DFT results

compound, space group, theory, energy above the hull (EAH) [meV atom⁻¹], calculated density [g/cm^3], heat of formation with spin-orbit effects included [eV/atom]
CuTeF6, P-1, r2SCAN+U, 119, 4.47, -1.980